DFT results

At the LDA on r2SCAN+rVV10 geometries level, a free-standing (100) film of 6 cation layers cut from antipolar orthorhombic (Pbca) Hf0.5Zr0.5O2 (indexed on a 10.0 × 5.2 × 5.1 Å cell, Hf and Zr in alternate planes, with 2 HCl taken up on each face per 27 Å² cell) (remark: not checked against measurements) shows an E_surf (mean of both faces, relative to the crystal and free HCl at 0 K) of -0.5 J/m2, an E − E_ref (ref.: bulk monoclinic P21/c with isolated HCl at 0 K) of -118.0 meV per cation and an E(parent bulk) − E(monoclinic P21/c bulk) of 26.8 meV per cation.